Calculated properties

Formula  Symmetry  Case  Functional  Remark  Static permittivity  experiment
In₂SnTe₄S  P1  -  r2SCAN  doubtful: it relaxed to a cell whose proportions differ from the given one's by over 8%  12.0  -
Ca2MgSe3  P-3m1  -  r2SCAN  -  13.0  -
Mg₂GaAsN₄  Pmn2₁  -  PBEsol  -  9.3  -
Mg₃Zn₃Se₅Te  P3m1  -  PBEsol  doubtful  9.1  -
strontium aluminum hafnium oxide (SrAl₂HfO₆)  R3  -  PBEsol  -  13.6  -
Cd₂Zn₂S₃Se  Pmm2  -  PBEsol  doubtful  10.0  -
barium aluminum oxide (BaAl₂O₄)  Ama2  under biaxial strain of +2% in the (001) plane  PBEsol  -  13.7  -
rock-salt NaCl  -  +2.4% biaxial (110) strain at constant perpendicular cell length  PBEsol  -  6.9  unstrained NaCl (rock salt, Fm-3m): static permittivity 6.2 (298 K)
BaBiPO₆  P312  -  r2SCAN  -  12.3  -
Cs₂BiOF₅  I4mm  -  r2SCAN+D3(BJ)-ATM  -  5.6  -
BaGeO₃  R3̄  under biaxial strain of +0.5% in the (112̄0) plane  PBEsol  -  15.6  -
GeSi₅  Imm2  under uniaxial strain of -0.75% in the [010] direction  PBEsol  doubtful  13.9  -